First-principles data

TlCuSbTe3 [P2_1/m], 121Sb Mössbauer spectroscopy by r2SCAN+rVV10 → δ(Sb) relative to InSb -5.00 mm/s, antimony nuclear quadrupole coupling e²Qq -1.11 mm/s, principal EFG component Vzz at the Sb site 2.54 ×10²¹ V/m², quadrupole asymmetry parameter for antimony 0.25
Na2DyWO4(PO4) [Ibca] by r2SCAN shifted to the HSE06 gap → n∞ 1.70, optical permittivity ε_opt 2.90, refractive index at 589 nm 1.73, zero-frequency electronic birefringence Δn(0) 0.040, Δn(589 nm) 0.042, Abbe number 48
Ir3PdGe4 [Pm] by DFT (r2SCAN) → optical reflectivity R at 450 nm 47 %, optical reflectivity R at 550 nm 45 %, optical reflectivity R at 633 nm 46 %, optical reflectivity R at 650 nm 46 %
Ba2SbO2Se2 [I4/mmm] by DFT (r2SCAN) → formation energy per atom -1.9 eV atom⁻¹
FeRh2Pt8 [C2/m] by DFT (r2SCAN) → single-crystal elastic constant C44 120 GPa, single-crystal elastic constant C55 72.0 GPa, single-crystal elastic constant C66 125 GPa, single-crystal elastic constant C15 -15.0 GPa, single-crystal elastic constant C25 -1.0 GPa, single-crystal elastic constant C35 14.9 GPa
Fe3Pd3Pt2 [Cmmm] by DFT (r2SCAN) → logarithmic volume derivative of the magnetic moment 0.31, bulk modulus under hydrostatic loading 199 GPa
Y9Mg3C2 [P-3m1] by DFT (r2SCAN) → logarithmic volume derivative of the magnetic moment 0.39, bulk modulus under hydrostatic loading 53.9 GPa
CaMnSnBr6 [P-31c] by r2SCAN+U+rVV10 → size of the Mn NMR quadrupolar coupling CQ 0.722 MHz, highest Mn NQR frequency 0.217 MHz, principal EFG component Vzz at the Sn site 0.18 ×10²¹ V/m², quadrupole asymmetry parameter for tin 0.00, principal EFG component Vzz at the Br site 17.5 ×10²¹ V/m², quadrupole asymmetry parameter for bromine 0.87
Ti3TaIn2 [P4/mmm] by DFT (r2SCAN) → average Bader charge of Ti 0.91 e, average Bader charge of Ta -0.87 e, average Bader charge of In -0.93 e
Ta3V3Sb2 [R32] by DFT (r2SCAN) → real part ε1 of the complex permittivity for 633 nm light 1.4, imaginary part of the dielectric constant at a wavelength of 633 nm 31
FrCuVF6 [Imma] by r2SCAN+U → principal EFG component Vzz at the V site -7.53 ×10²¹ V/m², quadrupole asymmetry parameter for vanadium 0.09, size of the V NMR quadrupolar coupling CQ 9.47 MHz, highest V NQR frequency 2.03 MHz
NaMoSiO5 [C2/c] by r2SCAN+U → electron effective mass me* along the c direction 0.73 m_e, conduction-band effective mass along b 2.7 m_e, electron effective mass perpendicular to the bc plane 4.4 m_e
HfFeSi2 [Immm] by DFT (r2SCAN) → rigidity modulus 114 GPa, modulus of elasticity 273 GPa, Poisson coefficient 0.20, density 8.64 g/cm^3, bulk modulus under hydrostatic loading 149 GPa, universal elastic anisotropy index 0.10
HfTiFe4 [F-43m] by DFT (r2SCAN) → formation energy per atom -0.2 eV atom⁻¹
Ni3Mn2Sb(PO4)6 [P1] by hybrid DFT (HSE06) → theoretical smallest direct band-gap energy Eg,dir 0.76 eV
Ac2MnCrO6 [Cmmm] by r2SCAN+U → theoretical energy band gap 0.0 eV
ZrCo5B2 [Immm] by DFT (r2SCAN) → imaginary part of the interband dielectric function at 0.5 eV 92, imaginary part of the interband dielectric function at 0.75 eV 70, imaginary part of the interband dielectric function at 1 eV 51, imaginary part of the interband dielectric function at 1.25 eV 35, imaginary part of the interband dielectric function at 1.5 eV 27, imaginary part of the interband dielectric function at 2 eV 25
NiGaAl [Pnma] by DFT (r2SCAN) → width of the hyperbolic region 0.00 eV, interband ε2 averaged over 800–2500 nm 25
MnSb4 [C2/m] by r2SCAN+rVV10 → shortest Mn–Sb bond length 2.74 Å
Mn2NiGe [F-43m] by DFT (r2SCAN) → real part ε1 of the complex permittivity for 633 nm light 6.8, imaginary part of the dielectric constant at a wavelength of 633 nm 15
C5H7ClNO4PZn [P2_1/c] by r2SCAN+rVV10 → size of the Zn NMR quadrupolar coupling CQ 3.89 MHz, highest Zn NQR frequency 1.11 MHz, principal EFG component Vzz at the P site 2.35 ×10²¹ V/m², quadrupole asymmetry parameter for phosphorus 0.55, principal EFG component Vzz at the Cl site 10.7 ×10²¹ V/m², quadrupole asymmetry parameter for chlorine 0.03
Nb2AuC [R3m] by DFT (r2SCAN) → N_4d(EF) of Nb in states/(eV·Nb atom) 1.02, N_5d(EF) of Au in states/(eV·Au atom) 0.21, N_2p(EF) of C in states/(eV·C atom) 0.13
Zr3Co2Ge4 [C2/m] by DFT (r2SCAN) → formation energy per atom -0.6 eV atom⁻¹
Zn7Mo6O24 [P-1] by r2SCAN+U → shortest Mo–O bond length 1.74 Å, shortest Zn–O bond length 1.90 Å